Simulation summary

## LiCuSb2S4 (space group Pm)
r²SCAN results
net spin moment: 0.00 μ_B/atom

## tetragonal NdOsSi (space group P4/nmm)
r²SCAN+rVV10 results
remark: 4f moments left out
net spin moment: 0.00 μ_B/atom

## tetragonal copper zinc tin sulphide (Cu2ZnSnS4) (space group I-4)
HSE06 results
net spin moment: 0.00 μ_B/atom

## monoclinic NaPb2BiSe4 (space group C2/m)
r²SCAN+rVV10 results
net spin moment: 0.00 μ_B/atom